amorphous Si₃N₄ surface with 4.3 NH₂ nm⁻² and 4.3 NH nm⁻², tris(methylcyclopentadienyl)yttrium adsorbed, 1.16 nm² cell, gas at 10 Pa
functional: transition-state theory on r²SCAN+rVV10
remark: not checked against measurements; one patch of a glass that a learned potential made; the reference surface relaxed to a lower form; the slab has a lower form
log₁₀ of the equilibrium fractional surface coverage of the undissociated molecule at 250 °C, reactions excluded: -2.3

disordered RuO₂ adlayer on Ru(0001) with surface OH coverage of 3.8 per nm² (model of native RuOx on Ru), reaction Mo(NtBu)2(NMe2)2 → C12H29MoN4* + H* (by C-H scission; Mo(NtBu)2(NMe2)2 = bis(tert-butylimido)bis(dimethylamido)molybdenum), 1.57 nm² cell
functional: r²SCAN+rVV10
remark: this method missed its lab check on barriers; includes a change of the surface's moments; one patch of a glass that a learned potential made
activation energy from the adsorbed state: 1.08 eV